According to PET-MAD-S 1.6 (machine-learned potential), Cu3Rh (Pmm2, #25) has a G_VRH of 64.54 GPa, a VRH Young's modulus of 170.3 GPa, a Poisson's ratio ν_H in the Hill approximation of 0.319, a speed of sound (longitudinal, polycrystalline) of 4.931 km s⁻¹, a S-wave velocity of the polycrystalline material of 2.543 km s⁻¹ and an elastic Debye temperature θ_D of 368.1 K.